| Compound | Symmetry | Method | Theoretical E_g [eV] | lab value |
|---|---|---|---|---|
| RuPSe | P21/c | hybrid DFT (HSE06) | 2.03 | - |
| Sn2Pd3RhGd2 | Pn-3m | DFT (PBE) | 0.00 | - |
| MoNbTe3I | P3m1 | hybrid DFT (HSE06) | 0.67 | - |
| ScCsCl3 | P63/mmc | DFT (r2SCAN) | 0.00 | - |
| zirconium trisulfide | P21/m | DD-r²SCANH with spin-orbit coupling | 2.26 | optical gap = 2.17 eV (monoclinic, single crystal, optical transmission) |
| VCdO3 | Pnma | hybrid DFT (HSE06) | 2.80 | - |
| rhombohedral sodium azide | - | r²SCANh | 5.29 | - |
| InCu2TlSe4 | I-4 | r²SCAN+rVV10 | 0.00 | - |
| RuAt2 | Fd-3m | DFT (r2SCAN) | 0.85 | - |
| hexagonal Bi2Ge2Te5 | P-3m1 | HSE06 with spin-orbit coupling | 0.23 | - |
| AlIn2I7 | P1 | hybrid DFT (HSE06) | 2.82 | - |
| sodium hydroxide | I4/m | DFT (PBE) | 2.88 | - |
| calcium magnesium tungstate | I4/m | hybrid DFT (HSE06) | 4.77 | - |
| Nb2CuLaO7 | P4/mmm | hybrid DFT (HSE06) | 1.45 | - |
| Hf2ON2 | I-42d | hybrid DFT (HSE06) | 2.71 | - |
| lead(II) oxide | P63/m | hybrid DFT (HSE06) | 2.98 | PbO (tetragonal, P4/nmm): band gap = 1.9 eV (indirect) |